Q: What does B3LYP-D4/C-PCM give for the aqueous cleavage of the Si-O bond of Si(CH3)3-OSi(OH)3 (a cluster model of a silylated oxide or low-k film) by HO2⁻ (keeping its O-O bond) (3 additional explicit H₂O, etchant at 1 mol L⁻¹, associative reaction path) (remark: this method missed its lab check)?
A: The Gibbs free energy increase at 25 °C between the two points that define the ωB97M-V barrier is 94.4 kJ/mol.

Task: estimate the ωB97M-V without VV10//ωB97X-D3(BJ) result for gaseous WOBr4 (name: tetrabromooxotungsten).
Answer: permanent dipole moment 0.58 D